First-principles data

Calculations on InGa₂AlO₆ [Pna2₁, #33] with r²SCAN+rVV10 yield a mass per unit volume of 5.85 g/cm³, an energy above the convex hull of competing phases of 64 meV per atom and an atomization energy per atom of 5.29 eV atom⁻¹.
With HSE06, we obtain for K4(PO4)(OH) [P213] a calculated Eg^dir of 5.11 eV.